Calculated properties

* interstitial H beneath the Si-terminated C49-TiSi2(021) surface, axes a < c < b, the most weakly bound atom of an adsorbed layer of 9.8 H atoms/nm² (8 per cell), with the others left on the surface, most stable site up to 2.37 Å deep: BEEF-vdW on rescaled rev-vdW-DF2 geometries (remark: the same calculation in rev-vdW-DF2 missed its lab check on pure metals; the real surface would probably be partly covered by its own adatoms; metastable, as a structure with another adatom moved lies lower) energy relative to adsorbed H 1.14 eV
* H absorbed interstitially below the ferromagnetic Co(0001) surface, most favorable subsurface site in the top 2.15 Å for the most weakly adsorbed atom at a coverage of 14.7 H atoms per nm² (7 per supercell), the rest left on the surface: rev-vdW-DF2 (remark: this method missed its lab check on pure metals) energy relative to adsorbed H 0.59 eV